Task: estimate the PBE result for NiAs-type NiBi [P63/mmc].
Answer: DOS within ~0.2 eV of EF 0.666 states/eV per atom and Fermi velocity averaged over the Fermi surface 5.867 10⁵ m/s

Task: estimate the PBEsol result for trigonal Nb4Si2CN [P-3m1] (remark: without LO-TO splitting).
Answer: highest optical phonon frequency at Γ 620 1/cm